Simulation summary

With HSE06, we obtain for AlInMgSe3S (P1, #1) a calculated band-gap energy of 2.9 eV.
With PBEsol, we obtain for SnGe3C2 (P3m1, #156) a density of electronic states g(E) within roughly 0.2 eV on either side of the Fermi level of 0.150 states/eV per atom.
Calculations on Zn2PdMo (P4/mmm, #123) with r²SCAN yield an ab-plane ρ × λ of 8.940 10⁻¹⁶ Ω m² and a product of resistivity and electron mean free path along the c direction of 9.863 10⁻¹⁶ Ω m².
Calculations on CuPtRuNb (Pmmm, #47) with vdW-DF2 yield a density of electronic states g(E) within roughly 0.2 eV on either side of the Fermi level of 0.338 states/eV per atom and a mean Fermi speed of 4.169 10⁵ m/s.
With r²SCAN, we obtain for HgKTlTe (F-43m, #216) (remark: without LO-TO splitting) an ω_max(Γ) of 115 1/cm.
With r2SCAN+D3(BJ), we obtain for Sr4TeSe3 (Pmmm, #47) a cell volume per atom of 32 Å³ per atom.
With HSE12s, we obtain for Bi2Zn2Sr (P-3m1, #164) a calculated band-gap energy of 0.0 eV.
With AM05, we obtain for La2Pt2Al (Immm) (on the lattice of La2Ni2Al) a density of electronic states g(E) within roughly 0.2 eV on either side of the Fermi level of 0.644 states/eV per atom.
With r2SCAN+D3(BJ), we obtain for PtWHf2 (Fm-3m, #225) a density of electronic states g(E) within roughly 0.2 eV on either side of the Fermi level of 0.226 states/eV per atom and a mean Fermi speed of 4.503 10⁵ m/s.
With vdW-DF-cx, we obtain for Al3PtTi2 (R-3m, #166) an E_f of -0.6 eV atom⁻¹.
Calculations on Al4PAsSb2 (R3m, #160) with SOGGA11 yield an E_f of -0.4 eV atom⁻¹.
With PET-OMat-S (machine-learned potential), we obtain for Ru2HfZr (P4/mmm, #123) an isotropic shear modulus μ (Hill approximation) of 88.64 GPa, a Hill Young's modulus E_H of 229.8 GPa, an elastic modulus C11 of 363.1 GPa, an elastic modulus C12 of 99.40 GPa, an elastic modulus C13 of 100.6 GPa and an elastic modulus C33 of 361.3 GPa.